Calculated properties

Crystal & Symmetry & System & Functional & Remark & Direction-averaged residual resistivity per atomic percent in the dilute limit [μΩ cm per at.%] \\
\hline
PtSi & Pnma & rearranged defect that began as C on Pt's site & r²SCAN + defect scattering theory & not checked against measurements; the crystal distorts easily, so it may depend on the cell; a host atom left its site as it relaxed & 41.6 \\
Al₈Mo₃ & C2/m & carbon at an interstitial site paired with an aluminum vacancy defect, vacancy on the 4i Al site whose nearest neighbor is Al at 2.68 Å, cell with β = 101° & PBEsol + defect scattering theory & not checked against measurements; only the initial slope, as a whole at.% may add far less; may not be converged with the cell's size & 6310 \\
Al₃Ir & P6₃/mmc & rearranged defect that began as N on Al's site, begun on the 2b Al site & PBEsol + defect scattering theory & not checked against measurements; the lattice has imaginary phonons in one or more functionals; may not be converged with the cell's size; a host atom left its site as it relaxed; may depend on the cell's size & 96.4 \\
Al₃Zr & I4/mmm & carbon at an interstitial site paired with an aluminum vacancy defect, vacancy on the 4c Al site, D023 structure & PBEsol + defect scattering theory & not checked against measurements & 19.3 \\
TiSi₂ & Fddd & carbon at an interstitial site paired with a titanium vacancy defect, in a hole beside the vacant site, with a the shortest axis and c the longest & LAK + defect scattering theory & not checked against measurements & 43.4 \\
Ru₂Si & Pnma & off-center O on Ru's site, the 4c Ru site whose nearest neighbor is Si at 2.44 Å & PBEsol + defect scattering theory & not checked against measurements & 55.6 \\
VSi₂ & P6₂22 & boron at an interstitial site paired with a vanadium vacancy defect, in a hole beside the vacant site & LAK + defect scattering theory & not checked against measurements; only the initial slope, as a whole at.% may add far less & 91.9 \\
Al₅W & P6₃22 & carbon at an interstitial site paired with an aluminum vacancy defect, vacancy on the 2b Al site & RPBE + defect scattering theory & not checked against measurements; only the initial slope, as a whole at.% may add far less & 36.1 \\